formula & space group & theory & result \\
\hline
CsNaTe2Zn(22-1) surface & C2/c & r²SCAN+rVV10 & ionization energy 4.5 eV \\
AcBiO3 & P21/c & r²SCANh & calculated band gap 3.0 eV \\
CuInS5Zn3 & P1 & r2SCAN meta-GGA & energy of formation -0.8 eV/atom \\
discandium carbide & P-3m1 & r2SCAN meta-GGA & volume 18 Å³/atom \\